Computed values

When orthorhombic SnGe₆Se₂S₃Te₂ [Imm2] is calculated with BLYP (remark: doubtful: it includes the strain energy of another functional's geometry), the excess enthalpy over a mechanical mixture of Imm2 SnGe₆Se₅Te₂ and Imm2 SnGe₆S₅Te₂ is 5.062 meV atom⁻¹.